ZrTiSi2 (P21/m), +3% biaxial strain in the (100) plane, other dimensions held by PBE → calculated band gap 0.00 eV
cubic ZnS, ε_[110] = -0.5%, uniaxial by HSE06@PBE → calculated band gap 3.14 eV [experiment: unstrained ZnS (sphalerite, F-43m): band gap = 3.6 eV (at Γ)]